Q: What does r²SCAN+U+rVV10 give for LiVCl3 (space group C2/m)?
A: The atomic volume is 19.7 Å3/atom.